First-principles data

Within r²SCAN on HSE06 geometries, a defect pair of O substituting for C and a Si monovacancy (O_C–V_Si) in 4H-SiC (4H polytype, charge -1, spin 1/2, on the hexagonal site of C and the quasi-cubic site of Si, about C1 symmetry, nucleus: Si with 4 C at 1.84 to 1.90 Å, 1.84 Å from the atom with the most spin) is found to have a net spin on the atom (in its Voronoi cell) of 0.011 electrons.